DFT results

When Sc2InN3 (space group Immm) (+2% uniaxial strain along [100]) is calculated with PBEsol on HSE06 bands + spin-orbit coupling, the electron mobility averaged over all directions at 300 K is 276.9 cm² V⁻¹ s⁻¹, the electron mobility parallel to the applied stress at 300 K is 301.3 cm² V⁻¹ s⁻¹, the μ_n (⊥ stress, avg., 300 K) is 264.7 cm² V⁻¹ s⁻¹, the hole mobility at 300 K averaged over x, y and z is 132.9 cm² V⁻¹ s⁻¹, the longitudinal hole mobility μ_h (along the stress, T = 300 K) is 87.39 cm² V⁻¹ s⁻¹ and the mean transverse hole mobility μ_h (⊥ loading axis, T = 300 K) is 155.7 cm² V⁻¹ s⁻¹.

When Ba₂CdCu (space group R3m) is calculated with DFT-r2SCAN (remark: without LO-TO splitting), the highest Γ-point phonon frequency is 131 cm⁻¹.

When ScRhCuMg (space group F4̄3m) is calculated with DFT-r2SCAN (remark: doubtful: two programs disagree under PBEsol), the electron-phonon coupling constant λ is 0.430.

We ran DFT-r2SCAN on Ba₃PtO₄ (space group I4/mmm) ((001) in-plane biaxial strain of +0.5%) and found that its atomic volume is 18.3 Å3/atom.

When Rh₃Zn₂Sb (space group P3̄m1) is calculated with SevenNet-l3i5 (machine-learned potential) (remark: without LO-TO splitting), the highest Γ-point phonon frequency is 173 cm⁻¹.

When Ti₂Bi (space group I4/mmm) (ε_biax = +3% in the (100) plane, all other strains zero) is calculated with DFT-PBEsol, the frequency of the lowest Γ-point optical mode (negative values denote imaginary frequencies) is 64.03 cm⁻¹.

We ran DFT-r2SCAN on Al₅N₂PAs₂ (space group R3m) (P = 2 GPa) and found that its frequency of the lowest Γ-point optical mode (negative values denote imaginary frequencies) is 57.62 cm⁻¹.

We ran DFT-r2SCAN on TiPtAu₂ (space group Cmcm) and found that its D(E) averaged from about 0.2 eV below to about 0.2 eV above E_F is 0.686 states/eV per atom.